First-principles data

Al substituting for Co at the coincidence interface of B20 CoSi(001) with O-terminated α-quartz SiO2(0001), one solute atom per 1.54 nm², matched at 8:7 surface cells, rotated by 0°, SiO2 strained by 2.9% and 1.8% / DFT (PBEsol) (remark: not checked against measurements; an idealized interface, with no sites tried inside the SiO2; the partner has distorted; the host has moments that may be an artifact; the interface was relaxed in a higher electronic state) / segregation energy from a substitutional site in bulk CoSi (negative if bound) (most stable site) -2.96 eV
B on the Si site at the coincidence interface between B20 CoSi(001) and Ti-terminated TiN(111), substituting for Si 1.9 Å from the interface plane, one solute atom per 1.15 nm², matched at 6:15 surface cells, rotated by 0°, TiN strained by 1.5% and -2.4% / DFT (r2SCAN) (remark: not checked against measurements; an idealized interface, with no sites tried inside the TiN; the host has moments that may be an artifact; the interface was relaxed in a higher electronic state) / segregation energy from a substitutional site in bulk CoSi (negative if bound) -0.63 eV
B substituting for Si at the coincidence interface of B20 CoSi(001) with Ta-terminated WC-type TaN(0001), substituting for Si 1.2 Å from the interface plane, one solute atom per 1.54 nm², matched at 8:21 surface cells, rotated by 0°, TaN strained by -0.5% and -1.5% / DFT (r2SCAN) (remark: not checked against measurements; an idealized interface, with no sites tried inside the TaN; the host has moments that may be an artifact; the interface was relaxed in a higher electronic state) / segregation energy from a substitutional site in bulk CoSi (negative if bound) -0.96 eV
Si substituting for Co at the coincidence interface of B20 CoSi(001) with Ti(0001), 1 antisite/1.15 nm², supercell matching 6:15 surface cells, rotation θ = 0°, ε(Ti) = 3.4%, -0.5% / RPBE (remark: not checked against measurements; an idealized interface, with no sites tried inside the Ti; the partner has distorted; a lower, rearranged form isn't counted; the interface was relaxed in a higher electronic state) / segregation energy from a substitutional site in bulk CoSi (negative if bound) (most stable site) -2.02 eV